Relaxed structures from a DFT study of a Ga vacancy near the interface of Al2SiO5 on GaN(0001)

They can include metastable forms and reference structures, such as a clean host or a free molecule. Learned potentials proposed many of the starting structures, and made any amorphous part.

A periodic cell (Al30Ga74H4N75O76Si15, charge +3), relaxed in r2SCAN:
274
Lattice="11.4785 0 0 -0.4415 11.47 0 0.5053 -0.5656 23.5528" pbc="T T T"
N 3.596 0.92 0.03
N 4.98 6.277 0.006
N 0.998 10.137 0.034
N 0.474 1.662 0.053
N 2.703 3.963 0.09
N 8.079 5.553 0.1
N 10.283 7.846 0.059
N 7.245 8.609 0.063
N 9.389 10.871 0.08
Ga 8.464 0.718 0.49
Ga 5.391 1.484 0.496
Ga 7.581 3.729 0.548
Ga 3.644 7.535 0.53
Ga 10.695 3.002 0.635
Ga 4.511 4.511 0.584
Ga 1.417 5.291 0.613
Ga 9.891 6.004 0.592
Ga 6.706 6.83 0.629
Ga 0.585 8.336 0.64
Ga 5.851 9.838 0.553
Ga 2.819 10.551 0.57
Ga 2.249 2.187 0.671
Ga 8.951 9.082 0.717
Ga -0.321 11.38 0.709
N 8.488 0.687 2.485
N 5.411 1.442 2.494
N 7.617 3.738 2.533
N 3.631 7.565 2.55
N 5.86 9.884 2.532
N 2.767 10.619 2.548
N 2.306 2.189 2.605
N 10.71 2.98 2.593
N 4.524 4.497 2.585
N 1.439 5.296 2.574
N 9.85 6.042 2.567
N 6.74 6.813 2.606
N 0.575 8.338 2.584
N 8.966 9.102 2.643
N -0.327 11.38 2.636
Ga 5.855 3.22 3.14
Ga 8.079 5.527 3.146
Ga 4.96 6.296 3.149
Ga 6.738 0.185 3.152
Ga 3.65 0.921 3.171
Ga 0.546 1.701 3.236
Ga 8.94 2.461 3.155
Ga 2.744 3.991 3.163
Ga 11.162 4.766 3.198
Ga 1.888 7.062 3.203
Ga 10.295 7.819 3.216
Ga 7.176 8.609 3.178
Ga 4.092 9.353 3.15
Ga 1.02 10.116 3.225
Ga 9.371 10.901 3.208
N 6.753 0.178 5.136
N 3.647 0.931 5.148
N 8.966 2.464 5.136
N 2.736 3.983 5.142
N 8.096 5.53 5.13
N 4.091 9.375 5.138
N 0.567 1.7 5.195
N 5.869 3.221 5.156
N 11.177 4.763 5.158
N 4.972 6.304 5.178
N 1.878 7.066 5.162
N 10.295 7.837 5.182
N 7.185 8.613 5.154
N 1.013 10.124 5.193
N 9.389 10.9 5.167
Ga 5.404 1.413 5.72
Ga 7.665 3.748 5.699
Ga 4.493 4.488 5.65
Ga 6.782 6.817 5.674
Ga 3.622 7.611 5.72
Ga 11.596 -0.08 5.808
Ga 8.515 0.693 5.779
Ga 2.333 2.201 5.81
Ga 10.733 2.987 5.781
Ga 1.453 5.286 5.795
Ga 9.87 6.042 5.757
Ga 0.583 8.345 5.82
Ga 8.96 9.115 5.765
Ga 5.847 9.871 5.77
Ga 2.771 10.632 5.819
N 8.523 0.702 7.749
N 5.402 1.447 7.729
N 10.747 2.999 7.748
N 7.655 3.753 7.73
N 4.51 4.496 7.689
N 1.482 5.311 7.75
N 9.876 6.039 7.714
N 6.772 6.808 7.704
N 3.657 7.581 7.724
N 8.953 9.106 7.739
N 5.838 9.879 7.749
N 11.584 -0.08 7.781
N 2.358 2.191 7.788
N 0.613 8.351 7.794
N 2.784 10.626 7.811
Ga 4.983 6.293 7.889
Ga 5.867 3.236 7.96
Ga 6.751 0.207 8.335
Ga 8.119 5.552 8.283
Ga 10.302 7.832 8.317
Ga 7.18 8.612 8.303
Ga 0.571 1.702 8.395
Ga 8.999 2.476 8.351
Ga 2.741 4.001 8.436
Ga 11.215 4.779 8.381
Ga 4.088 9.323 8.431
Ga 0.999 10.151 8.427
Ga 9.382 10.879 8.404
Ga 3.674 0.928 8.463
Ga 1.936 7.063 8.463
N 6.767 0.22 10.25
N 8.163 5.593 10.229
N 9.009 2.506 10.324
N 2.704 3.99 10.315
N 11.242 4.797 10.345
N 10.289 7.84 10.257
N 7.143 8.596 10.27
N 0.552 1.684 10.353
N 1.969 7.116 10.425
N 4.081 9.284 10.391
N 0.944 10.181 10.433
N 9.323 10.869 10.412
N 3.702 0.89 10.485
N 5.699 3.795 10.507
N 4.981 4.594 10.803
Ga 2.346 2.269 10.938
Ga 9.971 6.082 10.899
Ga 0.534 8.344 10.883
Ga 5.852 9.855 10.86
Ga 8.476 0.741 10.963
Ga 10.822 3.028 10.979
Ga 7.948 3.893 10.978
Ga 7.111 6.92 11.033
Ga 8.969 9.067 10.993
Ga 2.721 10.596 11.043
Ga 11.503 -0.032 11.055
Ga 1.59 5.305 11.052
Ga 5.401 0.867 11.395
Ga 3.265 8.008 11.668
H 8.831 8.414 12.39
O 5.725 10.687 12.527
O 6.67 6.314 12.621
O 7.618 3.881 12.735
O 9.745 5.705 12.735
O 0.819 8.198 12.671
O 8.319 1.133 12.813
O 5.506 2.012 12.771
O 2.135 2.11 12.761
O 3.13 9.865 12.762
O 11.041 0.376 12.888
O 11.03 3.16 12.899
O 1.178 5.434 12.934
O 3.546 7.049 13.148
O 3.941 4.075 13.155
Al 0.561 1.778 13.534
Al 7.136 2.331 13.454
Al 11.106 4.83 13.521
Al 3.782 2.297 13.617
Al 8.145 5.482 13.609
O 8.012 10.105 13.793
Al 9.462 0.185 13.856
Al 2.179 6.43 14.036
Si 6.33 10.172 13.965
O 3.635 0.621 14.108
Si 0.449 8.746 14.134
Al 6.119 7.02 14.205
O 5.776 8.688 14.189
Si 2.827 10.565 14.256
O 10.375 8.838 14.384
O 1.25 10.129 14.406
O 7.926 7.075 14.548
Si 4.236 4.605 14.63
Al 8.708 8.654 14.754
O 8.706 4.498 14.934
O 5.506 5.542 14.89
O 1.06 7.47 15.046
O 7.09 2.382 15.117
O 6.446 -0.321 15.159
O 0.83 1.713 15.189
O 4.059 3.071 15.317
O 11.164 5.199 15.296
O 2.935 5.394 15.327
O 9.695 0.748 15.429
O 3.494 10.204 15.759
Si 9.744 4.717 16.08
O 8.457 9.33 16.278
Al 11.512 6.731 16.478
Al 1.062 0.844 16.6
Si 6.668 2.422 16.623
Al 5.608 -0.399 16.672
O 5.334 1.467 16.926
O 10.087 3.337 16.897
O 0.723 10.586 16.86
Al 9.488 1.315 17.006
Al 3.664 2.383 16.954
O 9.664 6.094 16.975
O 2.724 0.922 17.224
O 1.742 3.46 17.152
O 6.564 3.884 17.237
Al 2.723 4.999 17.16
O 11.071 8.189 17.316
Al 2.618 10.566 17.32
O 7.795 1.613 17.546
O 1.394 6.182 17.484
O 6.657 6.782 17.736
O 6.487 10.138 17.747
Al 11.659 3.214 17.82
O 3.841 6.58 17.782
Si 8.101 9.709 17.761
O 11.289 1.366 17.906
O 3.994 3.867 17.912
Si 0.333 9.422 17.941
O 9.36 -0.3 18.179
Al 8.381 6.72 18.235
O 1.961 9.025 18.155
O 4.157 10.726 18.169
Al 2.363 7.329 18.497
Si 5.29 6.896 18.57
Al 5.591 4.094 18.663
O 8.447 8.449 18.715
O 11.265 4.116 19.248
Al 5.407 10.069 19.227
O 11.205 10.158 19.206
Al 10.713 0.108 19.271
O 8.759 5.302 19.289
O 4.952 8.306 19.319
Al 7.533 1.705 19.403
O 9.137 2.54 19.502
O 5.406 5.593 19.602
O 6.212 2.806 19.669
Si 9.695 4.099 19.729
O 7.076 0.054 19.935
O 2.05 6.975 20.103
O 10.663 0.881 20.91
O 5.337 10.038 21.096
O 1.737 -0.378 21.283
O 1.405 2.563 21.294
O 10.06 3.815 21.348
O 2.323 4.723 21.313
O 9.377 7.32 21.286
O 8.036 9.862 21.335
O 7.638 1.903 21.378
O 4.608 2.591 21.434
O 6.362 7.496 21.366
O 2.936 9.047 21.368
Al 9.416 2.121 21.549
Si 6.237 2.909 21.537
Al 0.437 4.227 21.541
O 6.706 4.451 21.531
Al 5.691 5.865 21.529
O 0.235 6.003 21.467
Si 2.443 6.344 21.521
O 4.068 6.669 21.526
Al 4.614 8.434 21.521
O 0.232 8.642 21.452
Si 6.75 10.811 21.473
Al 0.825 0.983 21.745
Al 7.93 8.149 21.715
Al 3.043 3.197 21.788
Si 10.864 7.313 21.846
Si 1.519 9.588 21.803
H 4.061 0.361 22.561
H 8.543 4.994 22.631
H 9.904 10.227 22.613
N 7.182 -0.352 23.263
N 9.467 1.925 23.447
N 6.318 2.684 23.447
N 2.318 6.518 23.38
N 11.697 4.163 23.507
N 4.635 8.733 23.501

A periodic cell (Al30Ga74H4N75O76Si15, charge +2, net moment 1 μB), relaxed in r2SCAN:
274
Lattice="11.4785 0 0 -0.4415 11.47 0 0.5053 -0.5656 23.5528" pbc="T T T"
N 3.601 0.924 0.037
N 4.983 6.282 -0.001
N 1.005 10.139 0.038
N 0.479 1.665 0.054
N 2.704 3.966 0.091
N 8.084 5.555 0.097
N 10.29 7.851 0.064
N 7.25 8.612 0.063
N 9.396 10.875 0.082
Ga 8.471 0.724 0.494
Ga 5.397 1.49 0.504
Ga 3.649 7.54 0.531
Ga 10.699 3.005 0.638
Ga 7.582 3.732 0.554
Ga 4.514 4.515 0.585
Ga 1.425 5.295 0.624
Ga 9.893 6.008 0.598
Ga 6.71 6.832 0.628
Ga 0.594 8.338 0.648
Ga 5.857 9.839 0.56
Ga 2.828 10.553 0.579
Ga 2.254 2.191 0.678
Ga 8.954 9.086 0.722
Ga -0.315 11.382 0.712
N 8.491 0.684 2.486
N 5.415 1.442 2.498
N 7.617 3.735 2.535
N 3.635 7.562 2.542
N 5.862 9.879 2.536
N 2.311 2.188 2.611
N 10.713 2.976 2.593
N 4.528 4.495 2.573
N 1.447 5.293 2.584
N 9.851 6.038 2.568
N 6.744 6.811 2.596
N 0.583 8.332 2.59
N 8.969 9.1 2.645
N 2.774 10.613 2.554
N -0.323 11.377 2.637
Ga 6.739 0.181 3.159
Ga 3.656 0.917 3.18
Ga 0.551 1.698 3.241
Ga 8.94 2.459 3.159
Ga 5.851 3.224 3.155
Ga 2.76 3.989 3.181
Ga 11.165 4.762 3.2
Ga 8.076 5.526 3.155
Ga 4.963 6.292 3.151
Ga 1.902 7.059 3.22
Ga 10.298 7.814 3.219
Ga 7.178 8.601 3.188
Ga 4.095 9.341 3.167
Ga 1.025 10.112 3.23
Ga 9.375 10.898 3.214
N 6.751 0.17 5.138
N 8.965 2.451 5.134
N 8.089 5.522 5.131
N 4.976 6.296 5.138
N 3.65 0.916 5.15
N 0.573 1.69 5.197
N 5.86 3.223 5.162
N 2.76 3.976 5.156
N 11.176 4.751 5.155
N 1.897 7.056 5.179
N 10.299 7.826 5.178
N 7.185 8.6 5.157
N 4.093 9.351 5.153
N 1.016 10.116 5.192
N 9.392 10.891 5.168
Ga 5.404 1.414 5.729
Ga 7.659 3.736 5.703
Ga 4.509 4.521 5.712
Ga 6.755 6.802 5.704
Ga 11.599 -0.091 5.816
Ga 8.513 0.681 5.785
Ga 2.342 2.192 5.816
Ga 10.732 2.973 5.782
Ga 1.456 5.267 5.79
Ga 9.865 6.031 5.754
Ga 3.66 7.572 5.769
Ga 0.588 8.335 5.817
Ga 8.96 9.101 5.769
Ga 5.849 9.859 5.78
Ga 2.777 10.615 5.824
N 5.399 1.438 7.726
N 10.743 2.972 7.745
N 7.653 3.725 7.716
N 4.529 4.523 7.735
N 1.475 5.272 7.737
N 9.878 6.023 7.706
N 6.782 6.802 7.684
N 8.962 9.095 7.736
N 11.587 -0.098 7.787
N 8.517 0.68 7.75
N 2.362 2.173 7.788
N 3.681 7.549 7.758
N 0.609 8.339 7.784
N 5.838 9.864 7.758
N 2.782 10.608 7.811
Ga 5.86 3.228 7.997
Ga 6.74 0.195 8.345
Ga 8.115 5.529 8.264
Ga 5.027 6.301 8.251
Ga 10.302 7.815 8.322
Ga 7.194 8.596 8.315
Ga 0.575 1.685 8.4
Ga 8.993 2.453 8.351
Ga 2.754 3.982 8.437
Ga 11.204 4.754 8.371
Ga 1.922 7.032 8.405
Ga 4.082 9.313 8.433
Ga 1.002 10.132 8.442
Ga 9.38 10.862 8.416
Ga 3.678 0.908 8.476
N 8.103 5.547 10.199
N 6.736 0.198 10.256
N 9.002 2.467 10.324
N 2.678 3.946 10.318
N 11.191 4.768 10.329
N 10.293 7.807 10.26
N 7.161 8.545 10.277
N 0.546 1.653 10.359
N 1.918 7.035 10.355
N 4.07 9.264 10.421
N 0.938 10.146 10.447
N 9.305 10.839 10.41
N 3.691 0.844 10.468
N 5.683 3.579 10.47
N 4.993 4.382 10.838
Ga 6.746 6.762 10.815
Ga 2.352 2.214 10.939
Ga 9.887 6.059 10.865
Ga 0.535 8.308 10.907
Ga 5.883 9.81 10.859
Ga 8.452 0.706 10.963
Ga 10.807 2.995 10.975
Ga 7.927 3.854 10.959
Ga 1.524 5.242 11.019
Ga 8.94 9.008 11.005
Ga 11.481 -0.065 11.056
Ga 2.695 10.559 11.122
Ga 5.361 0.788 11.444
Ga 3.395 7.726 11.354
H 8.976 8.534 12.455
O 5.82 10.651 12.514
O 6.725 6.38 12.575
O 7.56 3.867 12.714
O 9.741 5.684 12.701
O 0.916 8.272 12.685
O 8.297 1.139 12.812
O 2.169 2.037 12.771
O 11.033 0.38 12.892
O 5.434 1.915 12.857
O 11.069 3.165 12.89
O 1.165 5.474 12.902
O 3.242 10.4 12.877
O 3.55 7.108 13.013
O 3.927 4.098 13.165
Al 0.569 1.769 13.543
Al 7.095 2.318 13.46
Al 11.106 4.844 13.504
Al 8.134 5.504 13.544
Al 3.764 2.351 13.696
O 8.024 10.122 13.841
Al 9.451 0.204 13.854
Al 2.183 6.521 13.948
Si 6.343 10.177 13.989
Si 0.501 8.811 14.145
Al 6.181 7.068 14.155
O 5.776 8.711 14.261
O 10.425 8.878 14.399
Si 2.815 10.791 14.394
O 7.971 7.102 14.517
O 1.284 10.189 14.454
O 3.455 0.883 14.608
Si 4.25 4.695 14.614
Al 8.752 8.673 14.749
O 5.528 5.618 14.847
O 8.701 4.539 14.895
O 1.096 7.517 15.036
O 6.414 -0.278 15.142
O 7.095 2.427 15.124
O 0.75 1.739 15.214
O 11.155 5.249 15.273
O 2.944 5.501 15.275
O 9.649 0.774 15.426
O 4.115 3.214 15.37
O 3.513 10.278 15.849
Si 9.727 4.768 16.05
O 8.487 9.315 16.291
Al 11.533 6.773 16.447
Al 1.082 0.902 16.628
Si 6.661 2.457 16.625
Al 5.587 -0.378 16.67
O 5.333 1.494 16.927
Al 3.681 2.404 16.936
O 10.064 3.388 16.876
O 0.749 10.643 16.895
Al 9.481 1.355 16.996
O 9.658 6.137 16.959
O 1.709 3.523 17.081
Al 2.722 5.033 17.116
O 6.537 3.913 17.25
O 11.098 8.226 17.303
O 2.702 0.996 17.357
Al 2.627 10.64 17.414
O 1.404 6.222 17.468
O 7.791 1.65 17.551
O 6.666 6.807 17.742
O 6.491 10.154 17.734
Al 11.643 3.267 17.78
O 3.851 6.61 17.773
Si 8.109 9.728 17.756
O 11.269 1.413 17.903
O 3.954 3.884 17.939
Si 0.344 9.458 17.948
O 9.356 -0.274 18.17
Al 8.389 6.749 18.23
O 1.969 9.066 18.194
O 4.18 10.787 18.229
Al 2.372 7.355 18.492
Si 5.297 6.916 18.568
Al 5.558 4.102 18.673
O 8.448 8.477 18.73
O 11.266 4.14 19.23
Al 5.436 10.089 19.235
O 11.193 10.186 19.209
Al 10.707 0.143 19.258
O 8.771 5.332 19.287
O 4.964 8.326 19.324
Al 7.533 1.724 19.403
O 9.134 2.567 19.507
O 5.404 5.611 19.601
O 6.203 2.814 19.673
Si 9.703 4.123 19.722
O 7.105 0.062 19.941
O 2.06 6.982 20.097
O 10.664 0.9 20.906
O 5.355 10.051 21.104
O 1.738 -0.37 21.288
O 1.405 2.573 21.3
O 10.074 3.835 21.343
O 2.331 4.729 21.314
O 9.388 7.325 21.291
O 8.051 9.868 21.348
O 7.642 1.919 21.378
O 4.608 2.595 21.44
O 6.369 7.503 21.365
O 2.945 9.062 21.366
Al 9.42 2.142 21.544
Si 6.238 2.917 21.54
O 6.705 4.46 21.528
Al 5.692 5.875 21.528
O 0.254 6.015 21.472
Si 2.445 6.352 21.518
O 4.07 6.683 21.526
Al 4.622 8.446 21.517
O 0.24 8.65 21.453
Si 6.767 10.82 21.483
Al 0.446 4.236 21.552
Al 0.824 0.991 21.746
Al 7.938 8.154 21.716
Al 3.045 3.202 21.791
Si 1.527 9.597 21.808
Si 10.874 7.321 21.852
H 4.066 0.363 22.568
H 8.549 4.994 22.629
H 9.908 10.23 22.615
N 7.191 -0.344 23.27
N 9.472 1.933 23.444
N 6.321 2.689 23.446
N 2.323 6.522 23.381
N 11.703 4.169 23.513
N 4.642 8.739 23.499

A periodic cell (Al30Ga74H4N75O76Si15, charge +1), relaxed in r2SCAN:
274
Lattice="11.4785 0 0 -0.4415 11.47 0 0.5053 -0.5656 23.5528" pbc="T T T"
N 3.605 0.924 0.041
N 1.01 10.139 0.04
N 0.483 1.665 0.055
N 2.708 3.966 0.095
N 8.09 5.554 0.092
N 10.296 7.852 0.065
N 7.254 8.612 0.06
N 9.4 10.875 0.08
Ga 8.476 0.727 0.494
Ga 5.402 1.492 0.509
Ga 3.655 7.54 0.538
Ga 10.703 3.003 0.645
Ga 7.587 3.733 0.557
Ga 4.519 4.516 0.59
Ga 1.433 5.297 0.637
Ga 9.894 6.01 0.609
Ga 6.713 6.83 0.63
Ga 5.861 9.838 0.565
Ga 2.834 10.552 0.587
Ga 2.258 2.193 0.687
Ga 0.599 8.336 0.656
Ga 8.957 9.086 0.726
Ga -0.311 11.383 0.716
N 8.496 0.684 2.484
N 5.42 1.444 2.498
N 7.62 3.735 2.534
N 3.64 7.562 2.54
N 5.867 9.879 2.537
N 2.317 2.189 2.617
N 10.716 2.974 2.595
N 4.533 4.496 2.569
N 1.454 5.292 2.592
N 9.854 6.037 2.571
N 6.748 6.81 2.591
N 0.589 8.33 2.594
N 8.974 9.099 2.645
N 2.78 10.611 2.557
N -0.318 11.376 2.639
Ga 6.743 0.181 3.165
Ga 3.662 0.916 3.189
Ga 8.942 2.459 3.167
Ga 5.853 3.228 3.17
Ga 2.773 3.99 3.199
Ga 11.169 4.762 3.209
Ga 8.076 5.527 3.169
Ga 4.969 6.291 3.164
Ga 1.912 7.059 3.235
Ga 10.303 7.814 3.227
Ga 7.181 8.597 3.199
Ga 4.101 9.337 3.181
Ga 1.03 10.111 3.237
Ga 9.379 10.897 3.221
Ga 0.556 1.697 3.251
N 6.754 0.172 5.138
N 8.967 2.45 5.136
N 8.088 5.522 5.135
N 4.981 6.294 5.13
N 3.657 0.913 5.153
N 0.579 1.688 5.202
N 5.859 3.229 5.165
N 2.776 3.977 5.169
N 11.179 4.748 5.158
N 1.91 7.053 5.187
N 10.305 7.823 5.179
N 7.189 8.596 5.157
N 4.1 9.344 5.159
N 1.021 10.113 5.194
N 9.397 10.888 5.171
Ga 5.41 1.42 5.742
Ga 7.657 3.735 5.718
Ga 6.745 6.8 5.741
Ga 0.127 -0.095 5.827
Ga 8.516 0.679 5.793
Ga 2.352 2.191 5.826
Ga 10.735 2.97 5.789
Ga 4.522 4.54 5.766
Ga 1.462 5.263 5.796
Ga 9.862 6.029 5.764
Ga 3.681 7.559 5.808
Ga 0.595 8.33 5.823
Ga 8.962 9.096 5.78
Ga 5.858 9.857 5.79
Ga 2.784 10.61 5.832
N 5.403 1.441 7.727
N 10.746 2.965 7.747
N 7.653 3.72 7.716
N 1.476 5.26 7.737
N 9.877 6.018 7.71
N 6.769 6.801 7.685
N 8.973 9.09 7.739
N 11.594 -0.106 7.794
N 8.521 0.677 7.754
N 2.368 2.167 7.792
N 4.544 4.551 7.771
N 3.7 7.539 7.77
N 0.615 8.332 7.782
N 5.851 9.864 7.758
N 2.784 10.605 7.811
Ga 5.856 3.236 8.038
Ga 8.101 5.537 8.27
Ga 10.311 7.809 8.333
Ga 7.204 8.581 8.332
Ga 6.74 0.194 8.354
Ga 0.581 1.679 8.406
Ga 8.992 2.452 8.354
Ga 2.771 3.981 8.44
Ga 11.204 4.75 8.373
Ga 1.937 7.024 8.392
Ga 4.092 9.309 8.43
Ga 9.382 10.856 8.425
Ga 3.686 0.901 8.485
Ga 5.042 6.324 8.497
Ga 1.009 10.12 8.454
N 8.06 5.553 10.196
N 6.73 0.198 10.264
N 9.003 2.461 10.325
N 2.671 3.92 10.321
N 11.176 4.762 10.328
N 1.945 7.006 10.336
N 10.32 7.795 10.268
N 7.181 8.517 10.287
N 0.545 1.637 10.365
N 5.687 3.471 10.399
N 4.086 9.265 10.412
N 9.305 10.831 10.411
N 3.688 0.819 10.468
N 0.944 10.119 10.463
Ga 6.53 6.708 10.732
Ga 9.846 6.055 10.848
Ga 5.911 9.792 10.838
Ga 2.356 2.184 10.942
Ga 7.923 3.858 10.944
N 5.002 4.231 10.863
Ga 0.58 8.27 10.924
Ga 8.449 0.7 10.96
Ga 10.805 2.987 10.969
Ga 1.517 5.228 11.003
Ga 8.934 8.979 11.002
Ga 11.48 -0.086 11.056
Ga 2.713 10.509 11.118
Ga 3.594 7.545 11.181
Ga 5.341 0.733 11.484
O 6.726 6.394 12.534
H 9.053 8.581 12.471
O 5.832 10.628 12.507
O 7.539 3.86 12.699
O 9.733 5.678 12.688
O 0.936 8.226 12.718
O 8.287 1.136 12.813
O 2.167 2.015 12.779
O 11.024 0.374 12.893
O 5.415 1.888 12.885
O 11.07 3.164 12.888
O 1.163 5.476 12.885
O 3.579 7.096 12.932
O 3.271 10.548 12.882
O 3.906 4.087 13.151
Al 0.56 1.764 13.538
Al 7.082 2.318 13.456
Al 11.105 4.851 13.482
Al 8.111 5.519 13.504
Al 3.755 2.357 13.705
Al 9.44 0.199 13.846
O 8.016 10.117 13.849
Al 2.182 6.585 13.869
Si 6.335 10.168 13.99
Al 6.166 7.073 14.097
Si 0.506 8.817 14.156
O 5.759 8.712 14.282
O 10.434 8.891 14.425
O 1.296 10.202 14.426
Si 2.811 10.843 14.405
O 7.96 7.112 14.49
Si 4.234 4.721 14.582
O 3.41 0.934 14.692
Al 8.75 8.669 14.739
O 5.521 5.629 14.816
O 8.673 4.559 14.873
O 6.401 -0.274 15.134
O 7.092 2.43 15.123
O 1.111 7.533 15.052
O 0.713 1.726 15.215
O 2.933 5.54 15.232
O 11.141 5.257 15.257
O 9.627 0.757 15.424
O 4.113 3.253 15.371
O 3.507 10.298 15.851
Si 9.705 4.777 16.021
O 8.49 9.298 16.292
Al 11.54 6.769 16.433
Al 1.067 0.877 16.616
Si 6.64 2.462 16.619
Al 5.58 -0.37 16.665
O 10.048 3.383 16.833
O 5.31 1.501 16.917
Al 3.64 2.408 16.91
O 9.646 6.135 16.947
O 0.745 10.619 16.876
Al 9.464 1.369 16.98
O 1.718 3.518 17.023
Al 2.728 5.039 17.069
O 6.522 3.915 17.251
O 11.101 8.202 17.329
O 2.673 0.992 17.381
Al 2.624 10.643 17.421
O 7.773 1.652 17.547
O 1.407 6.21 17.458
Al 11.642 3.266 17.714
O 6.669 6.804 17.747
O 6.49 10.156 17.731
O 3.855 6.615 17.759
Si 8.108 9.725 17.752
O 11.258 1.413 17.881
O 3.931 3.882 17.935
Si 0.345 9.449 17.948
O 9.349 -0.273 18.168
Al 8.392 6.749 18.223
O 1.971 9.063 18.197
O 4.18 10.79 18.232
Al 2.371 7.345 18.483
Si 5.297 6.913 18.563
Al 5.534 4.095 18.669
O 8.445 8.478 18.733
Al 10.704 0.154 19.242
O 11.265 4.14 19.161
Al 5.438 10.086 19.23
O 11.198 10.2 19.199
O 8.782 5.335 19.286
O 4.965 8.324 19.321
Al 7.532 1.73 19.398
O 9.136 2.568 19.492
O 5.393 5.608 19.598
O 6.198 2.816 19.672
Si 9.722 4.122 19.693
O 7.106 0.068 19.945
O 2.066 6.976 20.092
O 10.669 0.904 20.897
O 5.358 10.049 21.1
O 1.742 -0.371 21.291
O 1.409 2.575 21.308
O 10.108 3.831 21.315
O 2.335 4.73 21.322
O 9.394 7.326 21.293
O 8.052 9.866 21.345
O 7.651 1.933 21.371
O 4.612 2.597 21.442
O 6.372 7.502 21.361
O 2.946 9.061 21.365
Al 9.429 2.148 21.535
Si 6.242 2.921 21.539
O 6.708 4.464 21.524
Al 5.692 5.876 21.526
O 0.261 6.016 21.474
Si 2.447 6.354 21.518
O 4.072 6.686 21.525
Al 4.625 8.446 21.518
O 0.245 8.649 21.453
Si 6.769 10.818 21.482
Al 0.458 4.238 21.581
Al 0.826 0.991 21.746
Al 7.942 8.152 21.715
Al 3.05 3.203 21.797
Si 1.531 9.597 21.812
Si 10.879 7.321 21.856
H 4.069 0.363 22.572
H 8.556 4.996 22.624
H 9.912 10.229 22.614
N 7.195 -0.342 23.266
N 9.479 1.937 23.437
N 6.326 2.69 23.442
N 2.328 6.523 23.382
N 11.708 4.171 23.524
N 5.492 5.717 23.547
N 4.647 8.74 23.497
